the gas-phase dissociation 4-NCC6H4NH2⁺ → C7H4N (SMILES N#Cc1cc[c]cc1) + NH2⁺ (parent molecule: 4-aminobenzonitrile) was studied in ωB97M-V//ωB97X-D3(BJ) (remark: not checked against measurements), where its dissociation energy at 0 K equals 7.57 eV.
Within r²SCAN-D4//ωB97X-D3(BJ), the Cr⁻ + F channel of DEA to gaseous CrF (remark: not checked against measurements) is found to have a thermochemical threshold energy at 0 K of 4.64 eV.
H$_{2}$SO$_{4}$-facilitated water attack on cluster-modeled SiO$_{2}$ (SiF$_{3}$-OSiH$_{3}$) with Si-O bond rupture in an aqueous medium (3 further explicit waters, etchant at 1 mol/L, its parts already together, associative path) was studied in ωB97M-V/SMD//B3LYP-D4 (remark: this method missed its lab check), where its electronic energy of the reactant complex relative to the separated reactants equals -29.8 kJ/mol, its electronic energy of the first transition state relative to the separated reactants (Si-O forms) equals -18.9 kJ/mol, its electronic energy of the first intermediate relative to the separated reactants (adduct) equals -37.3 kJ/mol, its electronic energy of the second transition state relative to the separated reactants (H transfer) equals -21.0 kJ/mol, its electronic energy of the second intermediate relative to the separated reactants (adduct) equals -24.9 kJ/mol and its electronic energy of the third transition state relative to the separated reactants (H transfer) equals -10.7 kJ/mol.
CH$_{3}$C(C)CH$_{3}$_ads on ruthenium (10$\bar{1}$5) was studied in RPBE//rev-vdW-DF2 (remark: the same calculation in rev-vdW-DF2 missed its lab check), where its formation energy (against CH4(g) and H2(g)) equals 3.88 eV.
Within PBE0-D3(BJ) on r²SCAN+rVV10 geometries, the reaction Si-O + HF → Si-F + H-O of one molecule with one Si-O bond in Al$_{2}$SiO$_{5}$ (amorphous) (at one 1.58 Å bond picked for a low transition state, with the attacked Si bonded to 4 O, and the leaving O to 1 Si and 1 Al at an angle of 142° to the bond) (remark: barely checked against measurements; a learned potential made the glass; other bonds change too; probably about 0.2 eV too low, to judge by coupled cluster on molecules; the search is unsure in glasses with a metal; the highest of 4 saddles; the H passes by way of another atom; the attacked bond doesn't fully break) is found to have a transition-state energy (relative to the free gas and the empty glass) of 0.02 eV and an activation barrier (from the molecule's lowest state beside the bond) of 0.61 eV.
Within LAK + Landauer transport, the Σ13 (510)[001] symmetric tilt grain boundary in fcc Ir (remark: the same calculation in r2SCAN missed its lab check) is found to have a specific resistance of 0.581 fΩ m², a mean electron reflection probability of 53.8 % and a Landauer conductance per area of 0.9246 ×10¹⁵ S/m².
Within PBEsol ΔSCF on r²SCAN+rVV10 geometries, a C atom (bonded to O and 2 C) of intact adsorbed acetylacetone (enol) on (111)-oriented CoSi$_{2}$ with a bare surface ending in the atomic planes Si, Co, Si (coverage 0.91 per nm²) (remark: its lab check passed, but had no case like this) is found to have a core-level C 1s binding energy (from the Fermi level, calibrated to one measured line) of 285.80 eV.
gaseous GeCl2(PMe3) was studied in PBE0-D3(BJ), where its Ge-Cl distance (centre to ligand) equals 2.271 Å, its Ge-P distance (centre to ligand) equals 2.477 Å, its intrinsic atomic orbital charge on the central Ge equals 0.34 e and its Bader charge on the central Ge equals 0.97 e.
the reaction SiCl3I* → SiCl2I* + Cl* on Si-terminated MnP-type RhSi(011) (axes b < a < c) was studied in RPBE//rev-vdW-DF2 (remark: further bonds break past the saddle), where its energy of the transition state relative to the gas-phase reactant equals 0.70 eV.
Within r²SCAN+rVV10, a top Al atom (originally bonded to 3 O) carrying 3 HCOO (the surface has 3 H on its O atoms) on clean amorphous Al$_{2}$O$_{3}$ surface (1.11 nm² cell) (remark: one patch of a glass that a learned potential made) is found to have a Bader charge of the Al atom of 2.61 e, a total Bader charge of the ligands of -2.63 e, an outward displacement of the Al atom of 0.83 Å, a length of the Al atom's shortest bond to the surface of 1.84 Å and a number of the Al atom's remaining bonds to the surface of 3.
Within r2SCAN meta-GGA, a Ga atom (bonded to 5 O; 2.73 Å from the defect) at an O vacancy (charge 0; the missing O was bonded to 1 Ga and 2 Zn; nearest metals Ga at 1.5 Å, Zn at 1.7 Å, Zn at 1.9 Å, Ga at 2.7 Å and Ga at 2.7 Å) in amorphous InGaZnO4 (cooled at 270 K/ps) (remark: not checked against measurements; a learned potential made the glass; includes a lasting rearrangement of the glass; with the core hole its sign may differ) is found to have an initial-state Ga 1s binding-energy shift (relative to its element's mean in the defect-free film) of -0.06 eV and an initial-state Ga 1s binding-energy shift (relative to the same atom without the defect) of 0.41 eV.
the dissociation of Ti(N(CH$_{3}$)$_{2}$)Cl$_{2}$* into TiCl$_{2}$* and N(CH$_{3}$)$_{2}$* on Al-terminated γ-TiAl(110) was studied in rev-vdW-DF2 (remark: this method missed its lab check), where its activation barrier from the adsorbed reactant equals 0.93 eV.
An O atom (bonded to 3 Ga; 3.43 Å from the defect) at interstitial H (charge -1; as a hydroxyl; nearest metals Ga at 2.4 Å, Ga at 2.4 Å, Ga at 2.8 Å, Ga at 3.2 Å and Ga at 3.4 Å) in a-Ga$_{2}$O$_{3}$ was studied in LAK on r²SCAN geometries (remark: such values missed their lab check; a learned potential made the glass; metals trap two of the electrons, and in HSE06 such forms are almost never as stable as charge +1; includes a lasting rearrangement of the glass), where its quadrupole coupling C_Q of ¹⁷O equals 5.30 MHz.
Within PBE0-D3(BJ)//ωB97X-D3(BJ), gaseous MoH2Cl3⁻ (triplet, anion of: trichlorodihydridomolybdenum) (remark: the singlet is spin-contaminated, so the true gap may differ much) is found to have an electronic energy of the singlet relative to the triplet of 0.31 eV.
Within ωB97M-V//ωB97X-D3(BJ), gaseous MgH (name: magnesium monohydride) is found to have a change in the cation's energy on relaxing from the neutral's geometry of -0.04 eV and a change in the anion's energy on relaxing from the neutral's geometry of -0.06 eV.
Within r2SCAN meta-GGA, the (411) twin boundary in rutile TiO2 (remark: not checked against measurements; may depend on the cell's size; a lower structure may exist; the cut leaves faces that lie above the crystal's plain ones; the boundary is a wide layer) is found to have a work of separation of 1.53 J/m².
breakdown of CH$_{3}$C(CH)CH already adsorbed on molybdenum (321) into CH$_{3}$CCH* and CH* was studied in r²SCAN+rVV10//rev-vdW-DF2 (remark: the same calculation in rev-vdW-DF2 missed its lab check), where its activation barrier from the adsorbed reactant equals 0.76 eV.
ZrO$_{2}$:Sc (Pca2₁, 6.25% cation-site substitution, 1.56% of O sites vacant for charge balance) ((001) film at -3% biaxial strain, one quasi-random Zr30Sc2O63 cell, uniform polarization reversal with oxygen crossing the cation planes, through Pbcm) was studied in DFT (PBEsol) (remark: the same calculation in r2SCAN+rVV10 missed its lab check; real films switch at far lower fields), where its intrinsic coercive field from the path's steepest slope (forward) equals 16.1 MV/cm and its intrinsic coercive field from the path's steepest slope (backward) equals 17.0 MV/cm.
Co on the Ni site (CoNi) in NiSi$_{2}$ (space group #225) was studied in PBEsol + defect scattering theory (remark: not checked against measurements; the real crystal may never be dilute in its defects), where its residual resistivity in the dilute limit equals 1.11 μΩ cm per at.%.
Within scalar-relativistic PBE0, an isolated neutral Xe–Os atom pair (lowest electronic state found, relative to the separate atoms) (remark: not checked against measurements; lacks spin-orbit coupling, which matters here) is found to have an interaction energy (3.25 Å apart) of 0.084 eV.
gaseous WMe⁺ (quintet, cation of: methyltungsten) was studied in ωB97X-D3(BJ), where its zero-point energy equals 0.893 eV, its lowest harmonic wavenumber equals 162 cm-1 and its highest harmonic wavenumber equals 3180 cm-1.
Within r²SCAN+rVV10, a surface Al atom (bonded to 9 Al, and to Mo of the adsorbate; 0.1 Å below the adsorbate-free surface's top heavy atom; one of 3 alike) beside the adsorbed product of the step MoO2Cl2 → MoOCl2* + O* on adsorbate-free Al(111) (coverage 0.91 per nm²) (remark: the product may have lower forms) is found to have a shortest bond length Al-Al of 2.76 Å, a longest bond length Al-Al of 2.95 Å and a bond length Al-Mo (to the adsorbate) of 2.63 Å.
Within ωB97M-V/SMD//B3LYP-D4, the aqueous cleavage of the Si-O bond of Si(OPO(OH)2)(OSiH3)2-OSiH3 (a cluster model of SiO2) by acid hydrolysis with H3O⁺ (3 further explicit waters, etchant at 1 mol/L, associative path) (remark: this method missed its lab check; probably too high, as the hydronium must stay beside the bond) is found to have a gas-phase electronic part of the Gibbs energy barrier at 25 °C of -64.6 kJ/mol, a continuum solvation part of the Gibbs energy barrier at 25 °C of 58.9 kJ/mol, a zero-point part of the Gibbs energy barrier at 25 °C of 7.0 kJ/mol, a thermal enthalpy part of the Gibbs energy barrier at 25 °C of -7.6 kJ/mol and an entropic (-TΔS) part of the Gibbs energy barrier at 25 °C of 73.9 kJ/mol.
one Ni atom on suspended single-layer 1H-WS$_{2}$ with two vertically aligned S vacancies, one per face was studied in r²SCAN+rVV10 (remark: this method missed its lab check), where its binding energy (at its deepest site, against the free atom, positive if bound) equals 3.97 eV, its energy relative to the free atom (at the transition state for passing through) equals -1.27 eV, its energy relative to bulk Ni (at its deepest site) equals 0.87 eV, its energy relative to bulk Ni (at the transition state for passing through) equals 3.58 eV, its energy relative to an adatom on the pristine sheet (at its deepest site) equals -0.98 eV and its energy relative to an adatom on the pristine sheet (at the transition state for passing through) equals 1.72 eV.